formula  case  theory  remark  result
CH₂CHCH* → CH₂CHC* + H* on Ru(0001)  -  RPBE//rev-vdW-DF2  -  forward barrier Ea,fwd, referenced to the adsorbed reactant 0.23 eV
reaction CNH₂* → CNH* + H* on Ru/Si-terminated CsCl-type RuSi(110)  -  optB88-vdW//rev-vdW-DF2  the same calculation in rev-vdW-DF2 missed its lab check  forward barrier Ea,fwd, referenced to the adsorbed reactant 1.34 eV
surface reaction CCHC(CHC)CHC_ads → CCHCCHC_ads + CHC_ads over Co(0001)  -  rev-vdW-DF2  this method missed its lab check  forward barrier Ea,fwd, referenced to the adsorbed reactant 1.10 eV
loss of one H atom from adsorbed C₂H₄ to the surface, forming CH₂CH* and H*, on Al-terminated Al₃Ti(110)  -  rev-vdW-DF2  this method missed its lab check  forward barrier Ea,fwd, referenced to the adsorbed reactant 0.86 eV; energy of the activated complex relative to the reactant in the gas phase 0.38 eV
dissociation of adsorbed PF into F and P adatoms on Si-terminated PtSi(011) (lattice constants b < a < c)  -  r2SCAN+rVV10//rev-vdW-DF2  the same calculation in rev-vdW-DF2 missed its lab check  forward barrier Ea,fwd, referenced to the adsorbed reactant 0.37 eV
HCOOH* → COOH* + H* on Rh(111) precovered with 3.0 CH₂CHCH₂/nm²  1.01 nm² cell  RPBE//rev-vdW-DF2  the reactant is unbound in this method, so this means little  forward barrier Ea,fwd, referenced to the adsorbed reactant 0.45 eV
reaction AlH(Cp)* → AlH* + (Cp)* on Al/Sc-terminated Al3Sc(111)  -  RPBE//rev-vdW-DF2  -  forward barrier Ea,fwd, referenced to the adsorbed reactant 0.74 eV
reaction MoH2Cp2* → MoH2(Cp)* + (Cp)* on Mo(110) precovered with 4.6 NH per nm²  1.75 nm² cell  optB88-vdW//rev-vdW-DF2  the same calculation in rev-vdW-DF2 missed its lab check on clean surfaces' barriers  forward barrier Ea,fwd, referenced to the adsorbed reactant 0.22 eV; energy of the activated complex relative to the reactant in the gas phase -3.47 eV
the reaction BH2Cl* → BH2* + Cl* on Ir(111)  -  RPBE//rev-vdW-DF2  the barrier may be far too high, as the path may not begin at the reactant's lowest pose; further bonds break past the saddle  forward barrier Ea,fwd, referenced to the adsorbed reactant 1.24 eV; energy of the activated complex relative to the reactant in the gas phase 0.00 eV
the reaction SiHCl2* → SiHCl* + Cl* on Si-terminated Mo3Si(110)  -  optB88-vdW//rev-vdW-DF2  the same calculation in rev-vdW-DF2 missed its lab check  forward barrier Ea,fwd, referenced to the adsorbed reactant 0.21 eV
reaction Ni(Cp)* → Ni(cyclo[CCHCHCHCH])* + H* on Ni/Si-terminated NiSi(010) (axes b < a < c)  -  RPBE//rev-vdW-DF2  -  forward barrier Ea,fwd, referenced to the adsorbed reactant 1.37 eV
elementary step Hf(NH)Br₂* → HfBr₂* + NH* on HfN(100) with mixed Hf/N termination  -  RPBE//rev-vdW-DF2  the program warned about an electronic state  forward barrier Ea,fwd, referenced to the adsorbed reactant 2.08 eV
the reaction HCHO* → CH2* + O* on Si-terminated C49-TiSi2(021) (axes a < c < b)  -  RPBE//rev-vdW-DF2  the surface itself rearranges  forward barrier Ea,fwd, referenced to the adsorbed reactant 0.67 eV
AlCl4(ads) → AlCl3(ads) + Cl(ads) on CoAl(110) with mixed Al/Co termination  -  optB88-vdW//rev-vdW-DF2  the same calculation in rev-vdW-DF2 missed its lab check; a bond is so stretched that an adsorbate may be little more than its pieces; the barrier may be too low, as DFT didn't follow the whole path  forward barrier Ea,fwd, referenced to the adsorbed reactant 0.35 eV
elementary step Al(CH₃)F* + * → AlF* + CH₃* on Al-terminated RuAl(100)  -  rev-vdW-DF2  this method missed its lab check  forward barrier Ea,fwd, referenced to the adsorbed reactant 0.60 eV
Ta(HF)(NH)F* dissociation into Ta(NH)F* + HF* on the nitrogen-terminated (10-11) surface of ε-TaN  -  RPBE//rev-vdW-DF2  freeing the products takes more than this barrier; a reactant or product has no intact minimum  forward barrier Ea,fwd, referenced to the adsorbed reactant 0.14 eV